First-principles data

Compound	Space group	Case	Theory	Remark	Voronoi spin population of the atom [electrons]	Site-projected net spin of s character (PAW sphere) [electrons]	Integrated p spin density inside the atomic PAW sphere [electrons]	Nd↑ − Nd↓ in the atom's PAW sphere [electrons]
diamond cubic Si	Fd-3m	Te on Si's site next to interstitial O, charge +1, spin 1/2, about Cs symmetry, nucleus: Si with 4 Si at 2.35 to 2.36 Å, 3.63 Å from the atom with the most spin, mean of 2 alike	HSE06 hybrid DFT	probably depends on the cell's size	0.012	0.002	0.001	0.001